Simulation summary

At the ωB97X-D3(BJ) level, gaseous IrH(PF3)4⁻ (doublet, anion of: hydridotetrakis(trifluorophosphine)iridium) shows a lowest Hirshfeld spin population on one trifluorophosphine ligand of 0.01 and a highest Hirshfeld spin population on one trifluorophosphine ligand of 0.87.
At the ωB97X-D3(BJ) level, gaseous RhH(PF3)4⁻ (doublet, anion of: hydridotetrakis(trifluorophosphine)rhodium) shows a lowest Hirshfeld spin population on one trifluorophosphine ligand of 0.03 and a highest Hirshfeld spin population on one trifluorophosphine ligand of 0.44.